First-principles data

r2SCAN+rVV10 gives CeAmPo₆ [Amm2, no. 38] a worst-axis resistivity scaling figure of merit ρ_0 × λ of 492 ×10⁻¹⁶ Ω m² and a spin polarisation of the current of -55 %.

DFT (r2SCAN) predicts that SrGdAgS₃ [C2/m, no. 12] has a computed band gap of 1.20 eV.

DFT (r2SCAN) predicts that KScS₂ [R-3m, no. 166] has an abs(C_Q) for Sc of 2.98 MHz, a highest zero-field quadrupole resonance frequency of the Sc nuclei of 0.638 MHz, an EFG V_zz (S) of -0.45 ×10²¹ V/m², a (V_xx − V_yy)/V_zz at the S site of 0.00, an abs(C_Q) for S of 0.748 MHz and a highest zero-field quadrupole resonance frequency of the S nuclei of 0.374 MHz.

hybrid DFT (HSE06) predicts that BaFeSi [Cmcm, no. 63] has a computed band gap of 0.00 eV.